With DFT (PBEsol), we obtain for a vanadium-for-Cr substitution in hexagonal CrMoTa2N4 (P-6m2) (substituted fraction x = 1/4) a density of states N(E) averaged over approximately E_F ± 0.4 eV of 0.383 states/eV per atom. With r2SCAN+SOC, we obtain for neutral Au on the Pd site (next to 3 Au, 4 Pd and 5 Pt) in monoclinic AuPd4Pt3 (C2/m) (32-site supercell) a density of states N(E) averaged over approximately E_F ± 0.4 eV of 1.273 states/eV per atom.